DFT results

compound; symmetry; case; method; result
A15 Cr3Si; -; +3% biaxial strain in the (001) plane; SCAN; "average DOS within approximately ±0.2 eV of the Fermi level 0.665 states/eV per atom; strain energy 32.57 meV per atom; avg. in-plane stress (+ = tension) 15.13 GPa"
Mo5Ni2; C2/m; at 6 GPa; DFT-HSE06; average DOS within approximately ±0.2 eV of the Fermi level 0.525 states/eV per atom